Calculated properties

At the PET-OMat-S (machine-learned potential) level, L12 LuAl3 shows a bulk elastic modulus of 79 GPa.
According to PET-OMAD-S (machine-learned potential), Ga2InP3 (P3m1) has an enthalpy of formation of -0.31 eV per atom.
According to DFT-PBEsol, tetragonal TaIrCo2 (#123) has a density of states N(E) averaged over approximately EF ± 0.2 eV of 0.793 states/eV per atom, a mean Fermi velocity ⟨vF⟩ of 3.166 10⁵ m/s, a Hill shear modulus of 166.5 GPa, a Hill-averaged Young's modulus of 421.0 GPa, a single-crystal elastic constant C11 of 463.5 GPa and a single-crystal elastic constant C12 of 253.3 GPa.
At the PBE0@PBE level, B3 zinc oxide shows a calculated minimum direct band gap of 3.174 eV. In the lab, it shows a band gap of 3.27 eV (zinc blende).
At the DFT-PBEsol level, layered LiRhO2 (R-3m) (-3% biaxial strain in the (0001) plane) shows a single-crystal elastic constant C33 of 184.9 GPa, a single-crystal elastic constant C44 of 41.42 GPa, a total energy per atom referenced to zero strain of 16.66 meV atom⁻¹, a mean in-plane normal stress in the tension-positive convention of -9.482 GPa, a νH of 0.339 and a longitudinal acoustic velocity (polycrystalline average) of 5.821 km s⁻¹.
At the DFT-r2SCAN level, Be5Co (F-43m) (remark: doubtful: it includes the strain energy of another functional's geometry) shows an enthalpy of formation of -0.15 eV per atom.
According to DFT-PBEsol, fluorite ceria ((001) plane strained biaxially by -1%) has a wavenumber of the lowest-lying optical phonon at the Brillouin zone centre (negative if imaginary) of 290.5 cm^-1.
At the DFT-PBEsol level, monoclinic Ba2NBr (#12) shows an elastic-constant Debye temperature TD of 204.1 K.
At the LAK level, KScTe2 (R-3m) shows a bulk elastic modulus of 33 GPa.
At the DFT-PBEsol level, cubic lithium fluoride (#225) shows a bulk elastic modulus of 75 GPa. Experiment gives it a bulk modulus of 67.1 GPa (rocksalt, 293 K).
At the vdW-DF-cx level, tetragonal AgIr (#123) shows a density of states N(E) averaged over approximately EF ± 0.4 eV of 1.331 states/eV per atom, a degree of spin polarisation around EF of -3.09 % and a maximum local spin moment of 0.201 Bohr magnetons.
According to DFT-r2SCAN, CsCl-type ScCu has a resistivity ρ at 300 K of 21.4 μΩ cm.